{"compound": "Ca₃Fe₂Re₂O₁₂", "space_group": "#1", "method": "r2SCAN", "net magnetic moment μ [μB per atom]": 0.42}